First-principles data

When an O atom (bonded to 1 In and 2 Ga; 3.08 Å from the defect) at an O vacancy (charge 0; the missing O was bonded to 1 In, 1 Ga and 2 Zn; nearest metals Ga at 1.5 Å, In at 1.9 Å, Zn at 2.2 Å, Zn at 2.5 Å and In at 3.5 Å) in amorphous InGaZnO4 generated with a cooling rate of 270 K/ps is calculated with HSE06 on r²SCAN geometries (remark: such values missed their lab check; a learned potential made the glass), the ¹⁷O NMR quadrupolar coupling parameter C_Q is 4.97 MHz. We ran r2SCAN on an O atom (bonded to 1 In, 1 Ga and 2 Zn at 1.94 to 2.19 Å) (the higher in coupling of 2 such) in non-crystalline In–Ga–Zn oxide with [In]:[Ga]:[Zn] = 1:3:2 (no defects, quench #3) (remark: such values missed their lab check; a learned potential made the glass) and found that its ¹⁷O NMR quadrupolar coupling parameter C_Q is 2.76 MHz and its ηQ is 0.89.